Computed values

NaNbO3 [Pmc21], neutral O vacancy (site 2 of 4), 40-atom cell by DD-r²SCANH -> theoretical gap between filled and empty levels 0.000 eV, largest spin moment on one atom 0.000 μB
Nb₃TeCl₇, neutral Vac_Cl center (site 3 of 3) in a sheet, 33-atom cell by DFT-LDA -> net spin moment of the cell 1 μB, largest spin moment on one atom 0.228 μB
Ga₆PAs₃Sb₂ [C222], neutral Oᵢ center, 24-atom cell by PBE0-1/3 -> theoretical widest gap near the Fermi level 2.074 eV, theoretical gap between filled and empty levels 2.074 eV
K₂NaInP₂ [C2/c], neutral Pᵢ center, 24-atom cell by HSEsol (remark: doubtful) -> net spin moment of the cell 1 μB
Ta4InC2As [P-6m2], neutral In vacancy, 32-atom cell, from the pure elements by HSE06 hybrid DFT (remark: doubtful: it includes the strain energy of another functional's geometry) -> formation energy 2.14 eV
NbWTe4 [Cm], sheet, 2 layers by r²SCAN+rVV10 -> density of states within about 0.2 eV of the Fermi level 0.496 states/eV per atom
Ti5Ge3 [P63/mcm], Cu substituting for Ti (15-fold site), 1 in 20 by DFT (PBEsol) -> substitution energy 1.84 eV
Cs₄H₂FBr [Pmmm] by HSEsol -> electron effective mass 0.66 m_e
NbCoAs (010) [Pnma], 5.6 Å film by PBEsol+DMFT -> largest lasting moment of a d shell in the paramagnet 0.301 μB, largest instantaneous moment of a d shell 1.768 μB, mass enhancement of the quasiparticles 1.407
Cu₂CdGeSSe₃ [P1], Hg_Cd center, 1 in 5 by r2SCAN meta-GGA -> substitution energy 1.00 eV
PtGeS₄ [P2/m] by r²SCAN+D3(BJ) -> volume 19.3 Å³/atom
Cu₃SbSe₄ [I4̄2m], Nb_Sb center, 1 in 4 by vdW-DF3-opt1 -> density of states within about 0.4 eV of the Fermi level 0.373 states/eV per atom
Rh₆NiAl₅ (010) [Cmmm], 18.8 Å film by HSE06 hybrid DFT (remark: doubtful: it includes the strain energy of another functional's geometry) -> surface energy 2.25 J/m2
GaBi2 [I4/mmm], (110) surface, 13.2 Å film by r²SCAN+SOC -> density of states within about 0.2 eV of the Fermi level 0.410 states/eV per atom
Ni₂PtF₈ [C2/m] by HSE06 hybrid DFT (remark: not the ground state) -> shortest distance between two atoms 1.929 Å
MgCN2 [R-3m], Se substituting for N, 1 in 32 by r2SCAN meta-GGA -> net spin moment of the cell 1 μB, largest spin moment on one atom 0.192 μB
NaAuPbTe₂ [P1̄], Sr_Pb center, 1 in 6 by DFT (PBEsol) -> substitution energy -2.69 eV
BaSrSiO4 [P21/m], neutral Ba vacancy, 28-atom cell, from the pure elements by N12 (remark: doubtful: it includes the strain energy of another functional's geometry) -> formation energy 8.65 eV
RhNi₅In₃Sn₃ [Pmm2], Sb_Sn center (next to 3 In, 4 Ni and 2 Rh), 1 in 6 by DFT (PBEsol) -> density of states within about 0.4 eV of the Fermi level 0.522 states/eV per atom
Pt7Cu [Fm-3m], Ga substituting for Cu, 1 in 4 by r2SCAN meta-GGA -> density of states within about 0.4 eV of the Fermi level 1.047 states/eV per atom
AlPSSe₃ [P1], neutral Se_S center, 36-atom cell, from the pure elements by HSE06 hybrid DFT -> formation energy 0.26 eV
Sc3GaO [Cmcm], (110) surface, 6.4 Å film by r2SCAN meta-GGA -> surface energy 1.49 J/m2
Hf₂Ti₂Al₃ [Cmmm], neutral Vac_Hf center, 28-atom cell, from the pure elements by r2SCAN meta-GGA -> formation energy 3.98 eV
Mg₄La₂IrRh (010) [Amm2], 10.4 Å film by r²SCAN+SOC (remark: doubtful: it includes the strain energy of another functional's geometry) -> surface energy 0.97 J/m2